At the ωB97M-V//ωB97X-D3(BJ) level, gaseous CF3OCHF2 (name: difluoromethyl trifluoromethyl ether) (remark: not checked against measurements) shows an electron affinity (adiabatic, anion in loosely held pieces) of 0.44 eV.
At the CCSD(T)//ωB97X-D3(BJ) level, gaseous Se2 (name: diselenium) shows an EA_adiab of 1.94 eV.
According to r2SCAN-D4//ωB97X-D3(BJ), gaseous TaMe2 (name: dimethyltantalum) (remark: not checked against measurements; a ground state's spin is unsure) has an EA_adiab of 0.29 eV and a vertical detachment energy (VDE) of the anion of 0.42 eV.
According to CCSD(T)//ωB97X-D3(BJ), gaseous CH3I (name: iodomethane) (remark: not checked against measurements) has an electron affinity (adiabatic, anion in loosely held pieces) of 0.73 eV and a vertical detachment energy of the anion (weakly bound fragments) of 3.05 eV.
At the ωB97M-V//ωB97X-D3(BJ) level, gaseous InMe(SiCl3) (name: methyl(trichlorosilyl)indium) (remark: not checked against measurements) shows an EA_adiab of 2.48 eV.
According to r2SCAN-D4//ωB97X-D3(BJ), gaseous B(iPr)Cl2 (name: dichloro(isopropyl)borane) (remark: not checked against measurements) has an EA_adiab of 0.31 eV and a vertical detachment energy (VDE) of the anion of 1.33 eV.
According to r2SCAN-D4//ωB97X-D3(BJ), gaseous CCl3O (name: trichloromethoxy radical) (remark: this method's mean absolute error is over its lab check's limit) has an EA_adiab of 4.81 eV.
At the PBE0-D3(BJ)//ωB97X-D3(BJ) level, gaseous Ta(OEt)3 (name: triethoxotantalum) (remark: not checked against measurements; the ion is at best metastable) shows an EA_adiab of -0.36 eV and a vertical detachment energy (VDE) of the anion of 0.43 eV.
According to ωB97M-V//ωB97X-D3(BJ), gaseous BMe(OAc) (name: (acetato)(methyl)boron) (remark: not checked against measurements) has an EA_adiab of 0.71 eV.
According to PBE0-D3(BJ)//ωB97X-D3(BJ), gaseous ZrClI (name: chloroiodozirconium) (remark: not checked against measurements; a ground state's spin is unsure) has an EA_adiab of 1.35 eV.
At the B2GP-PLYP-D3(BJ)//ωB97X-D3(BJ) level, gaseous ZnEt2(NCMe) (name: (acetonitrile)diethylzinc) (remark: not checked against measurements; the ion is at best metastable; a dipole-bound anion wouldn't show in this basis) shows an EA_adiab of -0.12 eV.
According to PBE0-D3(BJ)//ωB97X-D3(BJ), gaseous TeO2Cl (name: chlorodioxotellurium) (remark: this method's mean absolute error is over its lab check's limit) has an EA_adiab of 4.33 eV.
According to CCSD(T)//ωB97X-D3(BJ), gaseous CH2tBu (name: neopentyl radical) has an EA_adiab of 0.15 eV.
According to PBE0-D3(BJ)//ωB97X-D3(BJ), gaseous GeH3(OSiMe3) (name: (trimethylsiloxy)germane) (remark: not checked against measurements; the ion is at best metastable) has an EA_adiab of -0.44 eV and a vertical detachment energy (VDE) of the anion of 1.56 eV.
At the B2GP-PLYP-D3(BJ)//ωB97X-D3(BJ) level, gaseous RuH3 (name: ruthenium trihydride) (remark: not checked against measurements; a ground state's spin is unsure) shows an EA_adiab of 1.00 eV and a vertical detachment energy (VDE) of the anion of 1.00 eV.
According to ωB97M-V//ωB97X-D3(BJ), gaseous c-C4F8O (name: octafluorotetrahydrofuran) (remark: not checked against measurements) has an adiabatic electron affinity (anion strongly elongated) of 0.14 eV and a vertical electron detachment energy of the strongly stretched anion of 3.13 eV.